DFT results

- amorphous InGaZnO4, O atom (bonded to 4 Zn; 2.61 Å from the defect) at an O vacancy holding one H (charge +1; as H on metal; the missing O was bonded to 1 In, 1 Ga and 2 Zn; nearest metals Ga at 2.0 Å, Zn at 2.2 Å, Zn at 2.4 Å, In at 3.0 Å and Ga at 3.1 Å): HSE06 on r²SCAN geometries (remark: such values missed their lab check; a learned potential made the glass; the sign means little, as η is near 1) ¹⁷O QCC (C_Q) 1.67 MHz